According to HSE, B2AsP (space group No. 115) has a computed minimum vertical gap between the valence and conduction bands of 2.00 eV.